Formula, Symmetry, Case, Method, Remark, Result
elementary step COH* → CO* + H* at the N/Ti-terminated (100) surface of TiN, -, -, harmonic transition-state theory on RPBE//rev-vdW-DF2, -, "base-10 logarithm of the forward reaction rate constant in s⁻¹ at 200 °C 3.8; base-10 logarithm of the forward reaction rate constant in s⁻¹ at 300 °C 5.3; base-10 logarithm of the forward reaction rate constant in s⁻¹ at 400 °C 6.3; log10 kb (s⁻¹ per site, unit coverages) at 300 °C -6.2"
reaction Rh(acac)(cod)* → Rh(cyclo[CH2CH2CHCHCH2CHCHCH])(acac)* + H* on Rh(111) precovered with 3.8 NH per nm², -, "1.57 nm² cell, acac: acetylacetonate, cod: 1,5-cyclooctadiene", harmonic transition-state theory on rev-vdW-DF2, "this method missed its lab check on clean surfaces' barriers; may be too fast, as any rise to the separated fragments isn't counted", base-10 logarithm of the forward reaction rate constant in s⁻¹ at 200 °C 5.0; base-10 logarithm of the forward reaction rate constant in s⁻¹ at 300 °C 6.4; base-10 logarithm of the forward reaction rate constant in s⁻¹ at 400 °C 7.4
cleavage of the Si–N bond of the silicon nitride cluster model Si(NH2)3-NHSiH3 by NH3 in aqueous solution, -, "3 further explicit waters, etchant at 1 mol/L, associative path", LC-ωPBE-D3(BJ)/SMD//B3LYP-D4, this method missed its lab check, "Gibbs free energy of association of the separated reactants into the reactant complex at 25 °C 21.0 kJ mol⁻¹; Gibbs free energy change at 25 °C from the separated reactants to transition state 1 (Si-N bond-forming step) 54.4 kJ mol⁻¹; Gibbs free energy at 25 °C of adduct intermediate Int1 referenced to the infinitely separated reactants 50.3 kJ mol⁻¹; Gibbs free energy of the second intermediate (adduct) relative to the separated reactants at 25 °C 87.7 kJ mol⁻¹; G_rel of the 3rd TS (Si–N bond scission with H transfer, T = 25 °C, zero at isolated reactants) 102.3 kJ mol⁻¹; relative Gibbs energy of the post-reaction complex (25 °C, separated reactants as zero) 16.3 kJ mol⁻¹"
amorphous indium gallium zinc oxide with an atomic ratio of In:Ga:Zn = 3:1:2, -, "O atom (neighbours Ga at 1.86 Å (which has 3 O), Zn at 1.89 Å (4 O), In at 2.12 Å (5 O); 2.38 Å from the defect) at an O vacancy holding one H (charge -1; as H on metal; the missing O was bonded to 2 In and 1 Ga; nearest metals In at 2.0 Å, In at 2.3 Å, Ga at 2.4 Å, Ga at 3.0 Å and Zn at 3.5 Å)", DFT-r2SCAN, "not checked against measurements; a learned potential made the glass; metals trap two of the electrons, and in HSE06 such forms are almost never as stable as charge +1; without the cell's charged background, about 0.2 eV higher per unit of positive charge; with the core hole its sign may differ", "O 1s binding energy shift in the initial-state approximation, relative to the O mean in the pristine film -0.40 eV; initial-state O 1s core-level binding energy shift relative to the same atom in the defect-free structure -0.90 eV"
Si(100)-(2×1):F with one F on each dimer atom, -, "etch step (*Si)2(*SiF)SiF + HF(g) → (*Si)2SiF2 + *SiHF (HF breaking the Si-Si dimer bond), 1.18 nm² cell", HSE06-D3(BJ)//r²SCAN+rVV10, r2SCAN+rVV10 missed its lab check on barriers, Ea from the adsorbed state 1.49 eV; transition-state energy relative to the separated reactants 1.27 eV; reverse activation energy 2.68 eV; max_(i<j) (Ej − Ei) along the reaction path 1.49 eV
SiHCl3 + Si2H6 → SiH3SiHCl2 + SiH3Cl silylation transition state in the gas phase, -, singlet path, ωB97X-D3(BJ), -, forming Si–Cl bond length 2.48 Å; Mayer bond order of the incipient Si···Cl bond 0.48
reaction Pt(CH3)3(Cp)* + H* → Pt(CH3)3* + CpH* on Si-terminated PtSi(011) (axes b < a < c), -, -, rev-vdW-DF2, this method puts whole depositions too far uphill, ΔE_rxn (species adsorbed separately) -2.29 eV
"unsupported AlN(110) film (NaCl structure, Fm-3m, 6 cation layers)", -, bare, one-shot HSE06 on r²SCAN+rVV10 orbitals and geometries, not checked against measurements, specific surface energy (mean of both faces) 3.50 J m-2; formation energy E_f with respect to bulk wurtzite (P63mc) 1150.3 meV per cation; energy of the crystal that it was cut from relative to the bulk wurtzite (P63mc) phase 314.4 meV per cation
tetragonal PbTiO3, -, "point defect Cr_{i}, with the pure elements as reservoirs", DFT-HSE06, a lower state may be missing; an unsure finite-size correction; a hybrid suits this metal reservoir poorly; not checked against measurements, formation energy at the VBM for charge state +6 -5.05 eV
"H-covered Ge(001)-2×1, with its top layer of Si", -, "reaction H* + H* → H2(g) (recombinative desorption) with one atom from each of two neighbouring top atoms that aren't dimerised (SiH-H and SiH-H), 2.56 nm² cell", r²SCAN+rVV10, this method missed its lab check on barriers; a lower path may exist, energy barrier 2.70 eV; reverse activation energy from the adsorbed products 2.45 eV
"Al3Sc (L12, Cu3Au structure type), Σ5 (310)[001] symmetric tilt GB, Ti on Al site", -, one solute atom per 1.06 nm², RPBE, not checked against measurements, "Rice-Wang ΔW_sep per solute, most favorable free-surface site on either side of the fracture (< 0 embrittling) 0.76 eV"
β-Si3N4(0001) with NH2 and NH coverages of 6.0 and 6.0 nm⁻², -, "etch step (*N)2(*NH)SiF + PF5(g) → (*N)2SiF2···*NH(PF4) (PF5 adding across the Si-N back bond (to *NH)), 1.50 nm² cell", HSE06-D3(BJ)//r²SCAN+rVV10, -, "calculated thin-slab bandgap (before the etch step, surface states included) 4.30 eV; pre-reaction highest occupied energy level of the slab with respect to vacuum -5.05 eV; energy of the lowest unoccupied state of the initial slab, referenced to vacuum -0.74 eV"
amorphous indium gallium zinc oxide with an atomic ratio of In:Ga:Zn = 1:3:2, -, "Ga atom (neighbours O at 1.85, 1.86, 1.88 and 1.90 Å; nearest metal Zn at 2.83 Å; 4.6 Å from the defect) at an O vacancy (charge +1; the missing O was bonded to 1 In and 2 Ga; nearest metals In at 2.1 Å, Ga at 2.1 Å, Ga at 2.8 Å, Ga at 3.2 Å and Ga at 3.3 Å)", HSE06 on r²SCAN geometries, a learned potential made the glass; it may ionize in a larger cell; this form is never the stable one in HSE06, s contribution to the local spin moment in the PAW sphere 0.008 electrons; l = 1 projected spin population in the atom's PAW augmentation sphere 0.007 electrons; d contribution to the atomic spin moment inside the PAW sphere 0.002 electrons
"polar Pca2₁ phase of ZrO2 with 12.5 cat.% La and compensating vacancies on 3.12% of O sites, the La filling adjacent cation planes perpendicular to b in turn", -, "stress-free, Zr28La4O62 cell", r²SCAN+rVV10, -, theoretical density 6.043 g/cm3; effective frequency of the polar lattice vibrations 252 1/cm
decomposition of H2O* to OH* + H* over silicon-terminated CoSi2(111) with preadsorbed oxygen (10.8 atoms/nm²), -, 1.12 nm² cell, harmonic transition-state theory on optB88-vdW//rev-vdW-DF2, "the same calculation in rev-vdW-DF2 missed its lab check on clean surfaces' barriers; the surface itself rearranges; the layer rearranges into a lower form than its reference; the layer has a lower arrangement that the search missed; the barrier may be too high, as the path starts above the reactants' lowest state; counts from the reactant's rearranged layer; the top may be too high, as its layer is in a higher form than the reactant's; may include a further rebuilding of the surface; may be too fast, as any rise to the separated fragments isn't counted", base-10 logarithm of the forward reaction rate constant in s⁻¹ at 200 °C -4.3; base-10 logarithm of the forward reaction rate constant in s⁻¹ at 300 °C -1.4; base-10 logarithm of the forward reaction rate constant in s⁻¹ at 400 °C 0.7
"methylated amorphous SiO2 (a model of SiOCH), with 2.8 Si-CH3 and 1.4 OH per nm²", -, "reaction O-H* + SiMe(NMe2)3 → O-SiMe(NMe2)2* + HNMe2 (SiMe(NMe2)3 = tris(dimethylamino)(methyl)silane), 1.45 nm² cell, gas at 10 Pa", transition-state theory on optB88-vdW//r²SCAN+rVV10, r2SCAN+rVV10 missed its lab check on sticking probabilities; one patch of a glass that a learned potential made; the slab may have a lower form, "base-10 logarithm of the per-site net rate in s⁻¹ at 150 °C, assuming no competing reactions 0.9; base-10 logarithm of the per-site net rate in s⁻¹ at 250 °C, assuming no competing reactions 0.0; base-10 logarithm of the per-site net rate in s⁻¹ at 350 °C, assuming no competing reactions -0.6; base-10 logarithm of the per-site net rate in s⁻¹ at 450 °C, assuming no competing reactions -1.0"
gaseous tetrakis(ethylmethylamido)zirconium (Zr(NEtMe)4), -, "N atom (bonded to 2 C and Zr; one of 4 alike), isolated molecule", r²SCAN ΔSCF on r²SCAN+rVV10 geometries, "its lab check passed, but lacked some of these elements", "N 1s core-electron binding energy (CEBE) relative to vacuum after calibration to a single measured line 402.65 eV; N 1s core-level shift with respect to N bound to 3 H atoms in gaseous NH3 -2.87 eV; initial-state contribution to the nitrogen 1s chemical shift from nitrogen with 3 bonded hydrogen neighbours in NH3 vapour -0.44 eV; electronic relaxation part of the nitrogen 1s XPS shift, referenced to N attached to 3 H in NH3 vapour -2.43 eV"
"1,3-dimethylimidazol-2-ylidene adsorbed on amorphous HfO2 with 6.7 OH per nm²", -, "coverage 0.84 per nm², intact", HSE06-D3//r²SCAN+rVV10, "not checked against measurements; one small patch, and a learned potential made the glass", "adsorption energy, defined as E(adsorbate/surface) − E(surface) − E(free adsorbate) -1.82 eV"
gas-phase reaction cyclo[C(CH3)CH2CH2CH2CH] → MeCpH + H2, -, MeCpH: 1-methylcyclopentadiene, rev-vdW-DF2//PBE0-D3(BJ), not checked against measurements, enthalpy change for the reaction at 298 K 88.4 kJ mol⁻¹
gas-phase formation of Zr(C2H5)Cl3 and Zn(C2H5)Cl from ZrCl4 and Zn(C2H5)2 via ligand exchange, -, -, transition-state theory with Eckart tunneling on PBE0-D3(BJ)//ωB97X-D3(BJ), "not checked against measurements; overstated, as the saddle lies below the reactants", "log10 k at 100 °C (high-pressure limit, k in cm³ molecule⁻¹ s⁻¹) -13.2; log10 k at 200 °C (high-pressure limit, k in cm³ molecule⁻¹ s⁻¹) -13.7; log10 k at 300 °C (high-pressure limit, k in cm³ molecule⁻¹ s⁻¹) -14.0; log10 k at 400 °C (high-pressure limit, k in cm³ molecule⁻¹ s⁻¹) -14.1"
the aqueous cleavage of the Si-H bond of Si(NH2)3-H (a cluster model of hydrogen-rich nitride or polysilazane) by water, -, "3 further explicit waters, in pure water, associative path", r²SCAN-D4/SMD//B3LYP-D4, this method missed its lab check, "Gibbs free energy of association of the separated reactants into the reactant complex at 25 °C 7.2 kJ mol⁻¹; relative Gibbs energy of TS1 (Si-O bond forming and H transfer, 25 °C, separated reactants taken as zero) 59.7 kJ mol⁻¹; Gibbs free energy at 25 °C of adduct intermediate Int1 referenced to the infinitely separated reactants -21.1 kJ mol⁻¹; TS2 free energy at 25 °C referenced to infinitely separated reactants (Si-O bond forming, 2 H transfers) 47.1 kJ mol⁻¹; Gibbs free energy of the second intermediate (adduct) relative to the separated reactants at 25 °C -29.1 kJ mol⁻¹; G(TS3, Si-H breaking) − ΣG(isolated reactants) at 25 °C 37.0 kJ mol⁻¹"
clean (110) facet of W, -, "reaction Hf(NMe2)4 → C8H23HfN4* + H* (by C-H scission; Hf(NMe2)4 = tetrakis(dimethylamido)hafnium) at a full inhibitor layer of butanethiol (bound by BuSH → C4H9* + S* + ½ H2; 2.7 per nm²), less one molecule per cell,, 1.48 nm² cell, gas at 10 Pa", transition-state theory on r²SCAN+rVV10, not checked against measurements; an unconfirmed saddle; assumes that the H is carried off; with estimated vibrations, "base-10 logarithm of the per-site net rate in s⁻¹ at 150 °C, assuming no competing reactions 1.8; base-10 logarithm of the per-site net rate in s⁻¹ at 250 °C, assuming no competing reactions 0.2; base-10 logarithm of the per-site net rate in s⁻¹ at 350 °C, assuming no competing reactions -0.9"
cubic RuAl, Pm-3m, "[1-10] step on the (110) surface, unreconstructed, one layer high, from the vicinal (3 3 -1) surface with terraces 8.9 Å wide, second lowest-energy edge termination in PBEsol at midway chemical potentials, whose least coordinated atom is Ru with 7 neighbours, with 0.5 fewer Al atoms per period than the crystal and its terraces would have, for the Al atom with 11 neighbours within 3.09 Å", DFT-PBEsol, -, z − z_bulk (z along the outward normal of the vicinal surface) 0.00 Å; average bond length change relative to bulk -0.1 %
third transition structure along the Si–N scission pathway for the aqueous reaction of H3PO4 with silicon nitride modeled as a Si(OH)3-NHSiF3 cluster, -, "3 further explicit waters, etchant at 1 mol/L, associative path; at this point: H transfer", ωB97M-V/SMD//B3LYP-D4, -, Wiberg bond index of the Si–N bond to the leaving group 0.48; intrinsic atomic orbital partial charge on the central silicon atom 1.86 e; leaving N atom charge (IAO) -1.10 e